Computed values

r2SCAN predicts that the V_Si–Ar complex in Ni₃Si (space group Pm3̄m) (Ar coordinated by 12 Ni) (remark: not checked against measurements; the lowest interstitial has a host atom off its site, which may take a high barrier to reach; in the undisturbed crystal it would dissolve less, bind to vacancies more strongly and perhaps move faster; the small cell strains the interstitial, raising its energy) has a binding energy of interstitial Ar to the vacancy (positive if they attract, without zero-point energy) of 6.57 eV and a binding energy of interstitial Ar to the vacancy (positive if they attract, with zero-point energy) of 6.58 eV.